Simulation summary

[PBE0-D3(BJ)] gas-phase reaction Sn(EtCp)2 → Sn(EtCp) + EtCp: minimum Sn-C distance to the leaving ligand in the reactant = 2.551 Å, largest Sn-C separation between the centre and the leaving ligand in the reactant = 2.878 Å, total Wiberg-Mayer bond order to the leaving ligand = 0.96, sum of Bader atomic charges over the leaving ligand in the reactant = -0.51 e, De to unrelaxed fragments = 304 kJ mol⁻¹